| crystal | space group | system | method | result |
|---|---|---|---|---|
| TiWN$_2$ | P4/mmm | - | optB86b-vdW | electronic density of states near the Fermi level (within about 0.2 eV) 0.529 states/eV per atom; avg. Fermi velocity v$_F$ 6.158 10⁵ m/s |
| β-Si$_3$N$_4$ | - | +2.25% shear strain between [0001] and [11-20] | RPBE | E$_{strained}$ − E$_{unstrained}$ 1.680 meV per atom; shear stress τ 2.214 GPa |
| NbMnSi | P-62m | -3% biaxial strain in the (0001) plane | DFT-PBEsol | electronic density of states near the Fermi level (within about 0.2 eV) 0.840 states/eV per atom; degree of spin polarisation around E$_F$ -9.48 %; largest local magnetic moment (spin contribution) 0.950 μ_B; E$_{strained}$ − E$_{unstrained}$ 19.11 meV per atom; direction-averaged in-plane stress σ$_{ip}$ (positive for tension) -6.662 GPa |
| SrGa$_2$ | P6/mmm | - | DFT-PBEsol | electronic density of states near the Fermi level (within about 0.2 eV) 0.453 states/eV per atom; avg. Fermi velocity v$_F$ 5.285 10⁵ m/s; G$_H$ 34.31 GPa; aggregate Young's modulus Y (VRH) 82.74 GPa; C$_{11}$ 113.7 GPa; C$_{12}$ 27.78 GPa |